LAK on r2SCAN geometries gives an O atom (bonded to 1 In, 1 Ga and 1 Zn; 3.77 Å from the defect) at an O vacancy holding two H (charge 0; as two H on metals; the missing O was bonded to 1 In and 3 Zn; nearest metals Zn at 1.8 Å, In at 1.9 Å, Zn at 2.0 Å, Zn at 3.2 Å and Zn at 3.2 Å) in amorphous InGaZnO4 of low density (4.75 g/cm³) (remark: such values missed their lab check; a learned potential made the glass; includes a lasting rearrangement of the glass) a quadrupole coupling C_Q of ¹⁷O of 3.56 MHz.
DFT (r2SCAN) predicts that an O atom (bonded to 2 In and 2 Zn; 3.16 Å from the defect) at interstitial H (charge -1; as a hydroxyl; nearest metals Zn at 2.5 Å, Zn at 2.6 Å, Zn at 2.7 Å, Zn at 2.8 Å and Zn at 2.9 Å) in non-crystalline In-Zn oxide of metal composition In:Zn = 1:2 (remark: such values missed their lab check; a learned potential made the glass; it may ionize in a larger cell; metals trap two of the electrons, and in HSE06 such forms are almost never as stable as charge +1; includes a lasting rearrangement of the glass; the sign means little, as η is near 1) has a quadrupole coupling C_Q of ¹⁷O of -3.14 MHz and a field-gradient asymmetry η of 0.95.
DFT (r2SCAN) predicts that an O atom (bonded to 2 Ga and 2 Zn; 3.19 Å from the defect) at an O vacancy (charge 0; the missing O was bonded to 1 Ga and 2 Zn; nearest metals Ga at 1.5 Å, Zn at 1.5 Å, Zn at 2.2 Å, Zn at 3.2 Å and Zn at 3.6 Å) in non-crystalline Ga-Zn oxide of metal composition Ga:Zn = 1:5 (remark: such values missed their lab check; a learned potential made the glass) has a quadrupole coupling C_Q of ¹⁷O of -1.93 MHz and a field-gradient asymmetry η of 0.64.
HSE06 on r2SCAN geometries gives an O atom (bonded to 3 In at 2.03 to 2.16 Å) in non-crystalline In-Ga oxide of metal composition In:Ga = 3:1 (defect-free, quenched sample 6) (remark: such values missed their lab check; a learned potential made the glass) a quadrupole coupling C_Q of ¹⁷O of 6.18 MHz.
DFT (r2SCAN) predicts that an O atom (bonded to 2 Ga and 2 Zn; 2.83 Å from the defect) at an O vacancy (charge 0; the missing O was bonded to 1 In, 1 Ga and 1 Zn; nearest metals Ga at 1.7 Å, Zn at 1.7 Å, In at 2.2 Å, In at 3.0 Å and Zn at 3.3 Å) in amorphous InGaZnO_x (In/Ga/Zn molar ratio 2/1/3) (remark: such values missed their lab check; a learned potential made the glass) has a quadrupole coupling C_Q of ¹⁷O of 1.69 MHz and a field-gradient asymmetry η of 0.86.
LAK on r2SCAN geometries gives an O atom (bonded to 3 In and 1 Zn; 3.88 Å from the defect) at an O vacancy (charge +2; the missing O was bonded to 1 In, 2 Ga and 1 Zn; nearest metals Zn at 2.4 Å, Ga at 2.5 Å, In at 2.8 Å, Ga at 2.9 Å and Ga at 3.5 Å) in amorphous InGaZnO_x (In/Ga/Zn molar ratio 3/2/1) (remark: such values missed their lab check; a learned potential made the glass) a quadrupole coupling C_Q of ¹⁷O of -2.20 MHz.
LAK on r2SCAN geometries gives an O atom (neighbours Zn at 1.93 Å (which has 4 O), Zn at 2.07 Å (3 O), In at 2.16 Å (6 O), In at 2.41 Å (6 O); 3.54 Å from the defect) at an O vacancy (charge 0; the missing O was bonded to 1 In and 2 Zn; nearest metals Zn at 1.7 Å, In at 1.8 Å, Zn at 2.4 Å, In at 3.5 Å and In at 3.5 Å) in non-crystalline In-Zn oxide of metal composition In:Zn = 2:1 (remark: such values missed their lab check; a learned potential made the glass; includes a lasting rearrangement of the glass) a quadrupole coupling C_Q of ¹⁷O of -1.53 MHz and a field-gradient asymmetry η of 0.18.
HSE06 on r2SCAN geometries predicts that an O atom (bonded to 2 In and 1 Ga; 3.02 Å from the defect) at an O vacancy holding one H (charge -1; as H on metal; the missing O was bonded to 1 In, 1 Ga and 1 Zn; nearest metals In at 1.8 Å, Zn at 2.1 Å, Ga at 2.3 Å, In at 3.2 Å and In at 3.3 Å) in amorphous InGaZnO_x (In/Ga/Zn molar ratio 2/3/1) (remark: such values missed their lab check; a learned potential made the glass; it may ionize in a larger cell; metals trap two of the electrons, and in HSE06 such forms are almost never as stable as charge +1; includes a lasting rearrangement of the glass) has a quadrupole coupling C_Q of ¹⁷O of 3.63 MHz.
DFT (r2SCAN) gives an O atom (bonded to 2 In and 2 Ga at 1.91 to 2.31 Å) in amorphous InGaZnO_x (In/Ga/Zn molar ratio 1/4/1) (defect-free, quenched sample 4) (remark: such values missed their lab check; a learned potential made the glass) a quadrupole coupling C_Q of ¹⁷O of -2.18 MHz and a field-gradient asymmetry η of 0.75.
LAK on r2SCAN geometries gives an O atom (bonded to 2 In and 2 Ga; 2.58 Å from the defect) at an O vacancy (charge +2; the missing O was bonded to 2 In and 1 Ga; nearest metals Ga at 2.6 Å, In at 2.6 Å, In at 2.8 Å, In at 3.2 Å and In at 3.4 Å) in amorphous In-Ga oxide (In:Ga = 2:1) (remark: such values missed their lab check; a learned potential made the glass; includes a lasting rearrangement of the glass; the sign means little, as η is near 1) a quadrupole coupling C_Q of ¹⁷O of 1.90 MHz.
HSE06 on r2SCAN geometries gives an O atom (bonded to 3 Ga and 1 Zn at 1.96 to 2.06 Å) in non-crystalline Ga-Zn oxide of metal composition Ga:Zn = 5:1 (defect-free, quenched sample 4) (remark: such values missed their lab check; a learned potential made the glass) a quadrupole coupling C_Q of ¹⁷O of -2.86 MHz.
HSE06 on r2SCAN geometries gives an O atom (bonded to 4 Zn at 1.94 to 2.00 Å) in amorphous In-Ga-Zn oxide (In:Ga:Zn = 5:1:6) (defect-free, quenched sample 6) (remark: such values missed their lab check; a learned potential made the glass) a quadrupole coupling C_Q of ¹⁷O of -2.09 MHz.
HSE06 on r2SCAN geometries predicts that an O atom (bonded to 3 Ga; 3.86 Å from the defect) at interstitial H (charge -1; as H on metal; nearest metals Ga at 1.6 Å, Ga at 2.7 Å, Zn at 3.0 Å, Zn at 3.0 Å and Ga at 3.1 Å) in non-crystalline Ga-Zn oxide of metal composition Ga:Zn = 2:1 (remark: such values missed their lab check; a learned potential made the glass; usually not the lowest form at this charge) has a quadrupole coupling C_Q of ¹⁷O of 4.18 MHz.
DFT (r2SCAN) predicts that an O atom (bonded to 2 Ga and 1 Zn at 1.88 to 2.03 Å) in non-crystalline Ga-Zn oxide of metal composition Ga:Zn = 1:1 (defect-free, quenched sample 7) (remark: such values missed their lab check; a learned potential made the glass) has a quadrupole coupling C_Q of ¹⁷O of 6.23 MHz and a field-gradient asymmetry η of 0.52.
DFT (r2SCAN) gives an O atom (bonded to 1 In and 2 Ga; 3.01 Å from the defect) at an O vacancy holding one H (charge +1; as H on metal; the missing O was bonded to 2 Ga and 1 Zn; nearest metals Ga at 1.6 Å, Zn at 2.6 Å, Ga at 2.7 Å, Ga at 2.9 Å and Ga at 3.1 Å) in amorphous InGaZnO_x (In/Ga/Zn molar ratio 1/2/1) (remark: such values missed their lab check; a learned potential made the glass) a quadrupole coupling C_Q of ¹⁷O of 4.75 MHz and a field-gradient asymmetry η of 0.78.
DFT (r2SCAN) predicts that an O atom (bonded to 2 In and 1 Ga; to 3 In and 1 Ga without the defect; 2.20 Å from the defect) at an O vacancy (charge +2; the missing O was bonded to 1 In and 2 Ga; nearest metals Ga at 2.4 Å, In at 2.5 Å, Ga at 2.5 Å, In at 3.1 Å and Ga at 3.6 Å) in non-crystalline In-Ga oxide of metal composition In:Ga = 1:2 (remark: such values missed their lab check; a learned potential made the glass; includes a lasting rearrangement of the glass) has a quadrupole coupling C_Q of ¹⁷O of 5.57 MHz and a field-gradient asymmetry η of 0.17.
HSE06 on r2SCAN geometries predicts that an O atom (bonded to 3 Ga at 1.88 to 1.94 Å) in non-crystalline In-Ga oxide of metal composition In:Ga = 1:5 (defect-free, quenched sample 5) (remark: such values missed their lab check; a learned potential made the glass) has a quadrupole coupling C_Q of ¹⁷O of 6.30 MHz.